Calculated properties

- Ca2NiO4 (I4/mmm), no spin: r2SCAN density of states within about 0.4 eV of the Fermi level 0.742 states/eV per atom, energy relative to the ferromagnetic start 15.22 meV per Ni atom
- Ni6Pd2SbSn3 (#25), -0.5% uniaxial strain parallel to [001]: r2SCAN density of states within about 0.4 eV of the Fermi level 0.614 states/eV per atom, energy relative to the unstrained cell 0.177 meV/atom, uniaxial stress, positive in tension -0.699 GPa
- ordered Mg3Pd4Sb0.5As0.5 (#10), (001) biaxial strain, ε∥ = +1%, ε⊥ = 0: r2SCAN density of states within about 0.4 eV of the Fermi level 0.323 states/eV per atom, energy relative to the unstrained cell 2.561 meV/atom, mean in-plane stress, positive in tension 2.529 GPa
- Cu4EuSn2 (#140): HISS density of states within about 0.4 eV of the Fermi level 0.229 states/eV per atom, spin polarisation near the Fermi level -0.20 %, largest spin moment on one atom 7.002 μB